r2SCAN+rVV10 gives Pt_n (n = 3) on O-precovered Mo(110) (½ ML O in threefold hollows, 2×1 periodicity) (lowest energy found, reactions with the surface allowed) (remark: it reacts with the surface, and a lower structure may well be missing) a shortest Pt-Pt distance within the cluster of 2.73 Å, a shortest distance to a surface Mo atom of 2.52 Å, a net Bader charge on the cluster of -1.68 e, a net Hirshfeld spin moment on the cluster of 0.0 μB and an adhesion energy against the free cluster frozen in this shape (positive if bound) of 13.47 eV. optB88-vdW on rev-vdW-DF2 geometries predicts that an ordered monolayer of the phosphonic acid C12H11O3P (R-PO(OH)2 → RPO3H* + ½ H2, R = biphenyl-4-yl) on bare Rh(111) (4.02 molecules per nm², 2 per cell) (remark: not checked against measurements) has a reaction energy per molecule (from the uncoated surface and the gas, negative if favourable) of -2.67 eV. HSE06 (relaxed in HSE06) + transition-state theory with r2SCAN prefactors predicts that H interstitial in amorphous In-Sn-Zn-O (In:Sn:Zn = 1:1:1) (independent structural model 6 with 150 atoms) (remark: a learned potential made the glass; the activation energy is too high, to judge by measurements on In-Ga-Zn oxides) has a log10 of the defect's diffusivity in cm²/s (charge +1, at 100 °C) of -19.9, a log10 of the defect's diffusivity in cm²/s (charge +1, at 200 °C) of -16.0, a log10 of the defect's diffusivity in cm²/s (charge +1, at 300 °C) of -13.4 and a log10 of the defect's diffusivity in cm²/s (charge +1, at 400 °C) of -11.5. r2SCAN predicts that H bound to the Ti vacancy in Ti3SiC2 (P63/mmc, #194) (lowest-energy Ti site, H coordinated by 3 Ti, one Si atom moved from its own sublattice to the Ti sublattice) has a Bader charge of H of -0.59 e and a Bader volume of H of 7.3 Å³. HSE06 on r2SCAN geometries predicts that Sn_Ga-doped α-Ga2O3 (R-3c) at 3.12% Ga-site occupancy (1.3×10^21 cm^-3) (periodic charge-neutral doping, pristine r2SCAN lattice constants, SOC not included) (remark: not checked against measurements) has a shift of the valence band edge on doping (aligned at the host's cores) of -0.055 eV, a spectral weight kept by the valence band edge of 99 %, a share of the valence band edge on Sn of 0.2 %, a shift of the conduction band edge on doping (aligned at the host's cores) of -0.246 eV, a spectral weight kept by the conduction band edge of 98 % and a share of the conduction band edge on Sn of 4.5 %. PBEsol on HSE06 geometries gives a Mg atom occupying a Si lattice site adjacent to interstitial F in 4H-SiC (4H polytype, charge 0, spin 1/2, on the quasi-cubic site of Si, about Cs symmetry, nucleus: Si with 4 C at 1.86 to 1.93 Å and 1 Mg at 2.64 Å, 1.86 Å from the atom with the most spin) a net spin on the atom (in its Voronoi cell) of 0.015 electrons. RPBE//rev-vdW-DF2 predicts that Si3H8* scission to SiH3SiH2SiH2* + H* on Si-terminated IrSi (011) (axis convention b < a < c) precovered by 5.1 F nm⁻² (surface cell area 1.57 nm²) (remark: any barrier to entering the layer is left out) has an energy of the transition state relative to the gas-phase reactant of 0.44 eV. r2SCAN gives an O atom (neighbours Ga at 1.85 Å (which has 4 O), In at 2.10 Å (6 O), In at 2.18 Å (3 O); 3.72 Å from the defect) at an O vacancy holding one H (charge 0; as H on metal; the missing O was bonded to 1 In, 1 Ga and 1 Zn; nearest metals In at 2.1 Å, Zn at 2.1 Å, Ga at 3.0 Å, Ga at 3.5 Å and Zn at 3.7 Å) in low-density non-crystalline InGaZnO4 (mass density 4.75 g/cm³) (remark: not checked against measurements; a learned potential made the glass; this form is never the stable one in HSE06) an isotropic ¹⁷O hyperfine coupling of -72.4 MHz, a principal ¹⁷O hyperfine value (smallest in size) of -61.6 MHz, a principal ¹⁷O hyperfine value (middle in size) of -62.1 MHz and a principal ¹⁷O hyperfine value (largest in size) of -93.3 MHz. DD-r2SCAN gives a Sn substitutional adjacent to interstitial H in C (Fd-3m, #227) (most stable geometry for each charge state) (remark: the pair may not be bound) a relaxation volume (charge -1, Fermi level at the valence band top) of 21.8 Å³, a relaxation volume (charge -1, Fermi level at the conduction band bottom) of 20.9 Å³, a slope of the formation energy with tensile biaxial strain in the (001) plane (charge -1, Fermi level at the valence band top, minimum over orientations) of -1248 meV/%, a slope of the formation energy with tensile biaxial strain in the (001) plane (charge -1, Fermi level at the valence band top, maximum over orientations) of -927 meV/%, a slope of the formation energy with tensile strain under uniaxial stress along [110] (charge -1, Fermi level at the valence band top, minimum over orientations) of -758 meV/% and a slope of the formation energy with tensile strain under uniaxial stress along [110] (charge -1, Fermi level at the valence band top, maximum over orientations) of -445 meV/%. RPBE on r2SCAN geometries predicts that V on Cu's site in amorphous Cu50Zr50 (mean over sites) (remark: not checked against measurements; a learned potential made the glass; only 1 site gave a value; sites were chosen for an easy hop of the host's atom) has a binding energy to a neighbouring Cu vacancy (positive if they attract) of 0.01 eV and a barrier to hop into a neighbouring Cu vacancy of 0.13 eV. r2SCAN ΔSCF on r2SCAN+rVV10 geometries gives a C atom (bonded to H and 2 C; one of 5 alike) of intact adsorbed benzaldehyde on hydroxylated monoclinic ZrO2(-111), with 4.5 bridging OH per nm² (coverage 0.75 per nm²) (remark: its lab check passed, but had no case like this; a bond of the surface opens) a core-level C 1s binding energy (from the vacuum level of the adsorbate-free surface, calibrated to one measured line) of 289.53 eV. HSE06 on r2SCAN+rVV10 geometries gives W in place of Hf at the 180° domain wall on (100) in polar orthorhombic (Pca21) HfO2 (with the tetragonal pattern kept and the polar layers in register, charge +2, defect at (0, 0, 0) of the non-polar parent's cell, one defect per 51 Å² of wall, wall moving with oxygen staying in its cation tetrahedron) (remark: not checked against measurements; depends on the cell's width) a barrier for the same area of wall without the defect of 0.337 eV. r2SCAN+rVV10 gives the band of the C-H stretch of CH3 bonded to N (the highest in wavenumber of 3 such; 2 modes per cell) at the reacting site after the step N-H* + Hf(NMe2)4 → N-Hf(NMe2)3* + HNMe2 on a-Si3N4 with NH2 and NH surface densities of 4.3 and 4.3 nm⁻² (cell area 1.2 nm²) (remark: not checked against measurements; one small patch, and a learned potential made the glass; the product may have lower forms) an infrared intensity (per cell, field normal to the surface) of 15 km/mol. r2SCAN gives interstitial Br (Br_i) diffusion in zinc blende BN (path: the lowest for long-range travel, charge +1) (remark: a rival form or path lies close; not checked against measurements) a migration barrier at a hydrostatic volume change of -1.5% of 5.800 eV, a migration barrier at a hydrostatic volume change of +1.5% of 5.733 eV, a migration barrier at -2% biaxial strain in the (001) plane in the most favourable orientation of 6.272 eV, a migration barrier at +2% biaxial strain in the (001) plane in the most favourable orientation of 5.590 eV, a migration barrier at -1% strain under uniaxial stress along [110] in the most favourable orientation of 5.753 eV and a migration barrier at +1% strain under uniaxial stress along [110] in the most favourable orientation of 5.735 eV. r2SCAN gives Os migration by the vacancy mechanism in IrAl (Pm-3m) (on Ir's site, paired with a vacancy of Ir) (remark: this method missed its lab check; the ideal crystal is unstable in this method; an upper bound) an activation energy of diffusion at a fixed vacancy concentration of 6.23 eV. r2SCAN+rVV10 gives monoclinic (P21/c) ZrO2 with Al on 12.5% of the cation sites and compensating vacancies on 3.12% of the O sites (clamped to the polar phase's (111) plane at +2% biaxial strain, in its own lowest orientation, one quasi-random Zr28Al4O62 cell) (remark: not checked against measurements) a shortest edge of the pseudocubic cell of 4.931 Å, a middle edge of the pseudocubic cell of 5.133 Å and a longest edge of the pseudocubic cell of 5.328 Å. LC-ωPBE-D3(BJ)/SMD//B3LYP-D4 predicts that Hf(OH)3–OHf(OH)3 + H2O (aqueous Hf–O cleavage, HfO2 cluster model) (hydrolysis in pure water, 4 additional explicit water molecules) (remark: this method missed its lab check; the metal has fewer neighbors than in many solids, so may react far more easily than its film; the metal may hold too few waters; ωB97M-V's barriers on metals are below measured ones; forms with a further bridge, which can be much lower, were left out) has a Gibbs energy barrier at 25 °C (largest rise from the reactants or any minimum reached first) of 59.5 kJ/mol and a log10 of the Eyring rate per bond in s⁻¹ (25 °C, in pure water) of 2.4. r2SCAN ΔSCF gives a C atom occupying an O lattice site adjacent to a Ta atom occupying a Hf lattice site in monoclinic HfO2 (P21/c, #14) (charge +3, on the O site with 3 Hf at 2.04 to 2.14 Å, atom: O with 1 C at 1.52 Å, 1 Ta at 2.11 Å and 2 Hf at 2.33 to 2.51 Å, 1.5 Å from the defect) (remark: such values missed their lab check) a core-level O 1s binding-energy shift (relative to the same site in the perfect crystal) of 2.27 eV, a core-level O 1s binding-energy shift (relative to the mean over O's sites in the perfect crystal) of 2.03 eV, an initial-state part of the O 1s shift (relative to the same site in the perfect crystal) of 2.44 eV and a final-state (screening) part of the O 1s shift (relative to the same site in the perfect crystal) of -0.17 eV. PBEsol predicts that polar orthorhombic (Pca21) ZrO2 with Mg on 6.25% of the cation sites and W on 6.25% of the cation sites (stress-free, one Zr28Mg2W2O64 SQS, monodomain, 1 = long axis, 3 = polarization direction with fluorite as the nonpolar reference) (remark: not checked against measurements) has a piezoelectric constant e33 of -1.65 C/m², a piezoelectric constant e31 of -2.09 C/m², a piezoelectric constant e32 of -1.80 C/m², a piezoelectric constant e15 of -0.32 C/m² and a piezoelectric constant e24 of 0.78 C/m². DD-PBE0 on HSE06 geometries gives an In atom occupying a Sn lattice site adjacent to interstitial H in rutile SnO2 (charge +1, spin 1/2, about C1 symmetry, nucleus: Sn with 6 O at 2.05 to 2.08 Å, 4.8 Å from the atom with the most spin) (remark: the isotropic part lacks core polarization) an isotropic ¹¹⁹Sn hyperfine coupling a of 15.3 MHz and an axial ¹¹⁹Sn hyperfine coupling b (A∥ = a + 2b) of -0.90 MHz. LC-ωPBE-D3(BJ)/SMD//B3LYP-D4 gives Ge–Ge bond cleavage by water in the Ge cluster model GeF3-GeH3 in the aqueous phase (associative mechanism, in pure water, 3 extra water molecules treated explicitly) (remark: this method missed its lab check) a Gibbs energy of the product complex relative to the separated reactants (25 °C) of 20.7 kJ/mol. HSE06-D3(BJ)//r2SCAN+rVV10 gives the etch step *Ga + *NH2 + HF(g) → *Ga-F + NH3(g) (HF turning NH2 into NH3; once the site has reacted with 1 HF) on GaN(10-10) surface with one NH2 on every surface Ga atom and one H on every surface N atom (0.99 nm² surface cell) (remark: not checked against measurements; a barrierless path may exist; a higher saddle may lie on the way; a lower path may exist; the saddle covers only a later part of the step; the saddle may be that of another motion) an activation barrier (from the adsorbed state) of 1.31 eV, a transition-state energy (relative to the separated reactants) of 0.66 eV and an overall barrier (largest rise from any state to a later one, desorption included) of 1.31 eV. binary-encounter-Bethe (BEB) theory on G0W0 levels//ωB97X-D3(BJ) gives gaseous CF2CFCF2 (name: pentafluoroallyl radical) (remark: not checked against measurements) a total electron-impact ionization cross section at 10 eV of 0.116 Å², a total electron-impact ionization cross section at 12 eV of 0.287 Å², a total electron-impact ionization cross section at 15 eV of 0.645 Å², a total electron-impact ionization cross section at 20 eV of 1.75 Å², a total electron-impact ionization cross section at 30 eV of 4.85 Å² and a total electron-impact ionization cross section at 50 eV of 8.44 Å². HSE06 predicts that Si on Hf's site near the interface of HfO2/SiO2 on Si(001) (4.5 Å into the amorphous HfO2 from interface 3, the second interface of SiO2 with HfO2, at a site bonded to 7 O) (remark: one site in one model) has a net spin moment (charge state 0) of 0.00 μB, a length of the Si atom's shortest bond, to O (charge state 0) of 1.589 Å and an intrinsic atomic orbital (IAO) charge of the Si atom (charge state 0) of 1.71 e. RPBE on r2SCAN geometries predicts that one impact of a neutral 25 eV Cl atom on Si(100)-(2×1), with one Br on each dimer atom (incident along the normal, on a line that passes 0.93 Å from Br 2.1 Å above the top and 0.70 Å from Si at the top, slab at 0 K) (remark: not checked against measurements; one trajectory, not a mean) has a lasting energy change (of the relaxed slab holding the Cl and whatever left it, at rest, over the untouched slab and the free projectile) of 3.09 eV. rev-vdW-DF2 gives the reaction Ru(dmbd)(CO)3* → Ru(dmbd)(CO)2* + CO* on Ru(10-15) precovered with 11.8 H per nm² (1.69 nm² cell, dmbd: 2,3-dimethylbutadiene) (remark: this method missed its lab check on clean surfaces' barriers; an adsorbed state may be short-lived; it may split as it lands) an activation barrier from the adsorbed reactant of 0.18 eV. r2SCAN+rVV10 predicts that the reaction Zn-O + H2 → Zn-H + H-O of one molecule with one Zn-O bond in ZnSnO3 (amorphous) (one bond selected for low product energy, r = 1.88 Å, CN(attacked Zn) = 4 O, CN(leaving O) = 3 Zn, angles to the bond at the leaving atom 97° and 101°) (remark: a learned potential made the glass; other bonds change too; reducing the cations instead may be far more favourable; the molecule falls apart with no barrier) has a zero-point correction to the reaction energy (from the free gas and the empty glass) of 0.23 eV. transition-state theory on RPBE with PBEsol's prefactor gives a single Ru adatom at a close-packed step of V(110) (remark: the same calculation in r2SCAN+rVV10 missed its lab check on barriers; the program warned about an electronic state; the prefactor is assumed, and may be tenfold off) a rate per path of descending the step by exchange (25 °C) of 1.8e+06 s⁻¹, a rate per path of descending the step by exchange (100 °C) of 2.9e+07 s⁻¹, a rate per path of descending the step by exchange (250 °C) of 6.7e+08 s⁻¹ and a rate per path of descending the step by exchange (400 °C) of 3.9e+09 s⁻¹. r2SCAN gives MgZnO2 (Pmc2₁) with 12.5% Mo substitution for Zn (2.6×10²¹ cm⁻³) (long-range-ordered alloy, q = 0 dopant with periodic images, r2SCAN lattice of the undoped host, site point group m, no SOC) (remark: not checked against measurements; the host is distorted throughout the cell; another form is close in energy, and other methods may prefer it; the valence band edge is ill-defined) a theoretical mean energy of the majority-spin Mo d level in the gap (above the valence band edge) of 2.04 eV, a theoretical bottom of the majority-spin Mo d level in the gap (above the valence band edge) of 1.65 eV, a theoretical top of the majority-spin Mo d level in the gap (above the valence band edge) of 2.13 eV, a filling of the majority-spin Mo d level in the gap of 100 % and a share on Mo of the majority-spin Mo d level in the gap of 68 %. harmonic transition-state theory on r2SCAN+rVV10//rev-vdW-DF2 gives TaF5* + Si* → TaF4* + SiF* on Si-terminated TaSi2(10-12) with a Si precoverage of 11.8 per nm² (surface cell area 1.53 nm²) (remark: the same calculation in rev-vdW-DF2 missed its lab check on clean surfaces' barriers; the surface itself rearranges; the barrier may be too low, as DFT didn't follow the whole path; DFT didn't follow the whole path; may be too fast, as any rise to the separated fragments isn't counted) a log10 of the forward rate constant in s⁻¹ (200 °C, per site at unit coverages) of 1.9, a log10 of the forward rate constant in s⁻¹ (300 °C, per site at unit coverages) of 3.7 and a log10 of the forward rate constant in s⁻¹ (400 °C, per site at unit coverages) of 5.0. rev-vdW-DF2 gives an ordered monolayer of the aminosilane C8H21NSi (O-H* + R-SiMe2(NMe2) → O-SiMe2R* + HNMe2, R = butyl) on hydroxylated α-Al2O3(1-102), with 4.1 terminal OH and 4.1 bridging OH per nm² (2.74 molecules per nm², 2 per cell) a number of gauche bonds in the tails of 0 per cell, a mean number of bonds to the surface of 1 per molecule and a mean bond length from the molecule's Si to the surface's O of 1.66 Å. r2SCAN + transition-state theory with a kT/h prefactor gives a near-interface N DB (backed by 2 Si) in the SiO2/Si3N4 stack (4.9 Å into the amorphous Si3N4 from interface 1, total charge +1, reaction: N-H → bare N + H on a nearby anion) (remark: one path at one site in one model; the products have a lower arrangement; not checked against measurements) a log10 of the zero-point-corrected reverse rate per second (at 125 °C) of 7.5 and a log10 of the zero-point-corrected reverse rate per second (at 400 °C) of 9.9.